Calculated properties

r2SCAN+rVV10 with HSE06 band edges predicts that the cubic Ar (110)/tetragonal MgF2 (110) heterojunction has a VBO (film − the substrate) of 0.389 eV and a CBO (film − the substrate) of 1.17 eV.

r2SCAN+rVV10 gives I4/m Nb5Se4(100) on Fm-3m NaCl(100), fit 3 a minimum interfacial distance of 2.71 Å and an interface dipole barrier of 0.611 eV.

r2SCAN+rVV10 with HSE06 band edges predicts that Fdd2 PtF4(010) on Pnma SnSe(100) has a VBO (film − the substrate) of -2.51 eV and a CBO (film − the substrate) of -0.188 eV.

HSE06+SOC gives In0.625Ga0.375Sb/AlAs0.25Sb0.75 on In0.25Al0.75Sb(001) a CBO (second layer − the first layer) of 0.465 eV, a VBO (first layer − the second layer) of 0.485 eV, a theoretical bandgap of the first layer of 0.177 eV and a theoretical bandgap of the second layer of 1.13 eV.

r2SCAN+rVV10 predicts that the hexagonal Hf (10-11)/monoclinic B4C (010) interface has a minimum interfacial distance of 2.21 Å and an interface dipole barrier of -0.636 eV.

r2SCAN+rVV10 gives the C-type Gd2O3 (110)/zinc-blende ZnTe (110) interface an interfacial work of separation of 0.538 J/m^2, a minimum interfacial distance of 1.89 Å and an interface dipole barrier of -1.14 eV.

r2SCAN+rVV10 predicts that the hexagonal PbI2 (0001) [4H polytype]/tetragonal CuBSe2 (103) interface has an interfacial work of separation of 0.218 J/m^2, a minimum interfacial distance of 2.66 Å and an interface dipole barrier of -0.469 eV.

r2SCAN+rVV10 predicts that BiClTe on GaS has an interface binding energy of 11.7 meV/Å², a separation between the two sheets of 3.61 Å and an interfacial dipole step ΔV of 0.0227 eV.

DFT-r2SCAN predicts that PaNi2OsBe2 (Cmmm) has a bulk modulus of 193 GPa.

DFT-r2SCAN predicts that Ta3CoB5 (R32, rhombohedral) has an elastic shear modulus of 212 GPa and a tensile modulus of 516 GPa.

r2SCAN+rVV10 gives the cubic LiCl (100)/ferroelectric orthorhombic HfO2 (100) interface an interfacial work of separation of 1.11 J/m^2, a minimum interfacial distance of 1.87 Å and an interface dipole barrier of -0.961 eV.

r2SCAN+rVV10 predicts that bilayer SiP2S6 (remark: this method failed a lab check: work of separation) has a work of adhesion of 0.266 J/m^2.

r2SCAN+rVV10 gives Fm-3m TaC(100) on P63/mmc AuSn(10-11) a minimum interfacial distance of 2.17 Å.

DFT-r2SCAN predicts that beta-MoB (Cmcm, orthorhombic) has a density ρ of 8.60 g/cc, a ΔE vs. competing phases of 12 meV atom⁻¹, a cohesive energy of the solid of 6.41 eV/atom and a density of states at the Fermi level of 0.43 per eV per atom. Experimentally, it has a density of 8.5 g/cm³ (β, orthorhombic).

DFT-r2SCAN predicts that PrIr4Ga (P-6m2) has a ΔEf of -0.52 eV/atom.

r2SCAN+rVV10 predicts that the cubic Si (111)/cubic SiC2N4 (110) interface, coincidence cell 2 has an interfacial work of separation of 0.816 J/m^2, a minimum interfacial distance of 1.76 Å and an interface dipole barrier of -1.01 eV.